According to r2SCAN+SOC, a neutral Pt-on-Ge antisite in Zr6PtGe2 [P31m] (27-atom cell) has a density of states N(E) averaged over approximately EF ± 0.4 eV of 0.909 states/eV per atom.
At the r2SCAN+rVV10 level, Si_In in Mg₂AgInTe₄ [#121] (1/4 substitution) shows a theoretical width of the largest electronic gap close to EF of 1.088 eV and a theoretical HOMO-LUMO gap of 0.000 eV.
At the r²SCAN level, Hg substituting for Sc (site 1 of 4) in Sc4HfTiO10 [Cm] (1 in 12) shows a net spin magnetisation per cell of 1 μB and a largest on-site spin moment of 0.296 μB.
According to DD-r2SCANH, stannite Cu2ZnGeS4 [I-42m] has a theoretical width of the largest electronic gap close to EF of 1.710 eV and a theoretical HOMO-LUMO gap of 1.710 eV. Measurements on it find a band gap of 2.25 eV (stannite, 300 K, direct).
At the r²SCAN level, the (100) face of CaAg₂SiSe₄ [#23] (7.0 Å thick) shows an average distance from each atom to its closest neighbor of 2.476 Å, a film thickness t from the outermost nuclear positions of 6.264 Å and a separation of the closest pair of atoms of 2.274 Å.
According to PBEsol, neutral V_Ge (site 1 of 2) in SrLaIr₄Ge₄ [#123] (30-atom supercell, referenced to the pure elements) has a formation enthalpy of 2.8 eV.
At the r2SCAN+D3(BJ) level, the (001) face of ReO3-type CaZrF₆ (12.8 Å thick) shows an ionization energy of 9.9 eV.
According to PBEsol, the (001) face of Y₄CuIn [#11] (8.4 Å thick) has a density of states N(E) averaged over approximately EF ± 0.2 eV of 1.127 states/eV per atom.
According to HSE06, the (100) face of Ba₂HgAsBi [#36] (9.5 Å thick) has an ionization energy of 3.5 eV.
According to PBEsol, the (001) face of SrPb₂F₆ [#71] (18.6 Å thick) has an ionization energy of 6.2 eV.
At the optB88-vdW level, Zr₃Ge₂ [#127] shows a second-order elastic constant C33 of 183.6 GPa, a second-order elastic constant C44 of 84.78 GPa and a Poisson's ratio (Voigt–Reuss–Hill average) of 0.244.
At the r²SCAN level, neutral V_P (site 1 of 4) in InAl₆P₄As₃ [#160] (42-atom supercell, referenced to the pure elements) shows a formation enthalpy of 4.7 eV.
According to PBEsol, the (110) face of namansilite (NaMnSi₂O₆) (12.6 Å thick) has a net magnetic moment μ of 0.4 μB/atom.
According to PBEsol, Cu_Pd (site 1 of 3) in Pd₃Ni₅Ge₄ [#6] (1/6 substitution) has a substitution energy of 0.7 eV.
According to PBEsol, Zn_Al (site 1 of 2) in HfZrPd₂Cu₂Al₂ [#115] (1/8 substitution) has a density of states N(E) averaged over approximately EF ± 0.4 eV of 0.447 states/eV per atom.
According to BLYP, Mn₂AlGa₅ [#21] has a net magnetic moment μ of 0.6 μB/atom.
According to vdW-DF, Zn_Si in Mg₂SiO₄ [#164] (1/6 substitution) has a net spin magnetisation per cell of 2 μB and a largest on-site spin moment of 0.533 μB.
According to r2SCAN+SOC, the (010) surface of HfTa2MoC4 [C2/m] (7.9 Å film) has a WF of 3.8 eV.
According to r²SCAN, Hf₇TiZn₂Ge₂C₄ [#156] (intermediate pair) has a lattice parameter along the a axis of 6.512 Å, a unit-cell edge length c of 13.73 Å and a closest separation of the Ti atom pair of 4.366 Å.
At the HISS level, Cu_Ta in cubic double perovskite Sr₂AlTaO₆ (14.3% Cu-doped) shows a theoretical width of the largest electronic gap close to EF of 4.055 eV and a theoretical HOMO-LUMO gap of 2.153 eV.
At the PBEsol level, CoPdNi₅ [#160] shows a lattice parameter along the a axis of 2.516 Å, a unit-cell edge length c of 42.61 Å, a crystallographic density Dx of 9.788 g/cc, an average distance from each atom to its closest neighbor of 2.450 Å and a separation of the closest pair of atoms of 2.433 Å.
According to PBEsol, Nb substituting for Ti in Tl3TiOF5 [P1] (1 in 4) (remark: doubtful: two programs disagree under PBEsol) has a largest on-site spin moment of 0.350 μB.
At the HSE06 level, the (11-20) face of Zr₄GeC₂S [#187] (8.4 Å thick) shows a WF of 3.2 eV.
According to HSE06, Sb_Co in Li₂CoSnS₄ [#7] (1/4 substitution) has a lattice parameter along the a axis of 6.535 Å, a cell length b of 6.867 Å, a unit-cell edge length c of 10.34 Å, an average bond length at the dopant site (4 nearest neighbors) of 2.597 Å and a volume change per atom of 3.125 %.